Task: estimate the ωB97X-D3(BJ) result for gaseous RuCl(CO)3 (name: tricarbonylchlororuthenium).
Answer: maximum bond angle θ(C-Ru-Cl) 180 deg

Task: estimate the transition-state theory on CCSD(T)//PBE0-D3(BJ) result for the gas-phase reaction HfMe4 + NH3 → HfMe3(NH2) + CH4 (remark: not checked against measurements; the barrier from the reactants' complex may be much higher).
Answer: log10 of the reaction frequency per molecule (s⁻¹) in 100 Pa of co-reactant at 200 °C -0.8, log10 of the reaction frequency per molecule (s⁻¹) in 100 Pa of co-reactant at 300 °C 0.0 and log10 of the reaction frequency per molecule (s⁻¹) in 100 Pa of co-reactant at 400 °C 0.5

Q: What does DD-RSH-CAM give for Pb on Ta's site in B-Ta2O5 (C2/c) (remark: this method missed its lab check on levels)?
A: The emission FWHM at 300 K for electron capture in charge state 0 is 0.78 eV.

Q: What does r²SCAN-D4/SMD//B3LYP-D4 give for the reaction of HF2⁻ with Ge(GeH3)3-H (a germanium cluster model) in water that breaks the Ge–H bond (adduct-free direct pathway, 1 M etchant, 3 added explicit waters) (remark: this method missed its lab check; the change with temperature is unreliable; ωB97M-V's barriers for Ge and SiGe are far above those from measured etch rates)?
A: The decadic logarithm of the Eyring–Polanyi rate per bond in s⁻¹ at 80 °C with etchant at 1 mol dm⁻³ is -6.7.

Task: estimate the PBE0-D3(BJ) result for gaseous Cu(hfac)2(PMe3) (hfac: hexafluoroacetylacetonato).
Answer: shortest Cu-O distance, centre to ligand 1.946 Å, longest Cu–O distance from central atom to ligand 2.198 Å, Cu-P bond length (central atom to ligand) 2.303 Å, q(Cu) of the central atom, IAO 1.19 e and QTAIM charge on the central Cu 1.13 e

Task: estimate the ωB97X-D3(BJ) result for the silylation channel of the gas-phase ScBr3 + Si2H6 reaction leading to Sc(SiH3)Br2 + SiH3Br.
Answer: internuclear separation of the reacting Sc–Br bond in the first reactant 2.41 Å, MBO of the reacting Sc–Br bond in reactant 1 1.12, net charge on the Sc atom in reactant 1 by Hirshfeld partitioning 0.59 e, reacting Si–Si bond distance in reactant 2 2.33 Å, MBO of the reacting Si–Si bond in reactant 2 0.95 and Hirshfeld partial charge on Si at the reaction site of the second reactant 0.2 e

Q: What does optB88-vdW//rev-vdW-DF2 give for Al(CH3CH(CH2)CH3)3 adsorbed on Al-terminated γ-TiAl(110) (remark: the same calculation in rev-vdW-DF2 missed its lab check; some starts fell apart, so it may be short-lived)?
A: The Ead (negative = bound) is -1.18 eV and the E_f [reference phases: Al(s), CH4(g), H2(g)] is 6.40 eV.

Task: estimate the BEEF-vdW on rev-vdW-DF2 geometries result for an ordered monolayer of the thiol C11H24S (R-SH → RS* + ½ H2, R = undecyl) on bare Pt(111) substrate (surface density 5 molecules per nm², 1 in each cell) (remark: not checked against measurements).
Answer: monolayer formation energy per molecule from the uncoated substrate and the vapor (negative values favorable) -1.53 eV and bare-substrate work function 5.92 eV

Q: What does PBEsol ΔSCF on r²SCAN+rVV10 geometries give for a C atom (in C2H5Ga; bonded to 3 H and C) of reacted GaEt3 (split into C2H5Ga (on Ir and O), C2H5 (on O) and C2H5 (on Ir)) on (2×2) phase of fcc-site O on Ir(111) at 1/4 ML coverage (θ = 0.98 nm⁻²) (remark: its lab check passed, but had no case like this; other products may be lower)?
A: The C 1s XPS peak position on a Fermi-referenced binding-energy scale calibrated with one measured line is 284.07 eV.

Q: What does r2SCAN meta-GGA give for a nearest-neighbor P(Si)–H(i) pair in 4H-SiC (P6_3mc, No. 186) (4H polytype, charge 0, Cs symmetry, local vibrational mode: the 3rd highest of 5)?
A: The change in harmonic wavenumber upon deuteration at the defect's H site is -364.2 cm^-1 and the ratio of harmonic wavenumbers before and after replacing the H atom in the defect with deuterium is 1.357.

Task: estimate the transition-state theory on r²SCAN+rVV10 result for bis(ethylcyclopentadienyl)ruthenium adsorbed on a full inhibitor layer of 3-hexyne (bound by hexyne → C6H9* + ½ H2; 3.2 per nm²), less one molecule per cell, on clean ruthenium (0001) surface (1.57 nm² periodic slab, gas held at 10 Pa) (remark: not checked against measurements; with estimated vibrations).
Answer: log10 θeq of the intact molecule at 250 °C, neglecting reactions -7.9

Task: estimate the HSE06 hybrid DFT result for interstitial O in amorphous In-Zn oxide (In:Zn = 1:3) (at a site where it rests at charge 0 as a peroxide ion, with O bonded to Zn at 1.99 Å, In at 2.20 Å, In at 2.52 Å, and O bonded to Zn at 1.95 Å, In at 2.14 Å, Fermi level at the conduction band minimum, against ½O2) (remark: a learned potential made the glass; not checked against measurements, and a related check on crystals missed; one site in one model).
Answer: E_form, charge state 0 0.87 eV and E_form, charge state -2 0.07 eV